Crystal	Space group	System	Method	Lowest optical phonon at the zone centre (negative if imaginary) [cm⁻¹]
Ti3GaN4	Pm-3m	-	PET-OMat-S (machine-learned potential)	142.3
B2 CuPd	-	-1% equibiaxial strain in (001)	MEAM (force field)	174.1
In₅NP₄	R3m	-	GFN1-xTB (tight binding)	31.56
TiMoN2	P-6m2	-	PET-OMAD-S (machine-learned potential)	229.6
ordered GeS₀.₅Se₀.₅	R-3m	-	PBE	-108.3
B2 TiRu	-	-1.6% equibiaxial strain in (001)	PBE	227.3
GaS	R-3m	-2.4% biaxial strain in the (0001) plane	LDA	72.95
ordered Sn₀.₅Si₀.₅C	P3m1	biaxially strained by -2.25% in the (0001) plane, cell otherwise fixed	PBEsol	162.0